Calculations on a Zn atom (with a share of the trapped electrons; neighbours O at 2.00, 2.02 and 2.05 Å; nearest metal Zn at 2.51 Å; 1.75 Å from the defect) at an O vacancy (charge 0; the missing O was bonded to 1 Ga and 3 Zn; nearest metals Zn at 1.7 Å, Zn at 1.8 Å, Ga at 1.8 Å, Zn at 2.6 Å and In at 3.4 Å) in InGaZnO4 in the amorphous state with r²SCAN (remark: a learned potential made the glass) yield an additional s electron count in the atom's sphere compared with its defect-free value of 0.05.